First-principles data

Within r²SCAN, the pyrite-type RuS2 (201) surface is found to have an E_surf of 1.65 J/m2.
the SrNiO3 (101) surface (C2/m) (spin-unpolarized) was studied in r2SCAN+U+rVV10 (remark: may be polar), where its E_surf equals 1.56 J/m2.
Within r²SCAN, the ErBO3 (-111) surface (P-1) is found to have an E_surf of 1.17 J/m2.
Within r²SCAN, the WMo (131) surface (Cmmm) is found to have an E_surf of 3.43 J/m2.
the BaZn3GeN4 (010) surface (Cm) was studied in r²SCAN, where its E_surf equals 1.31 J/m2.
Within r²SCAN, the Si12C13P (152) surface (I-4) is found to have an E_surf of 2.90 J/m2.
the ZrCoIn (20-21) surface (P-62m) was studied in r²SCAN, where its E_surf equals 1.69 J/m2.
the normal spinel Mg2SnO4 (100) surface (Fd-3m) was studied in r²SCAN, where its E_surf equals 1.64 J/m2.